D03 Cu3Al: theory against experiment

Lattice constant a: calculated: DFT (LDA) 5.694 Å | measured: 5.84 Å (β1, BiF3 type, listed for 300-600 C)